crystal, space group, functional, ρ [g/cm³], energy relative to the most stable decomposition products [meV/atom], energy of cohesion [eV/atom], DOS(E_F) [per eV per atom]
CuAl3, P4/mmm, DFT-r2SCAN, 4.12, 63, 3.77, 0.29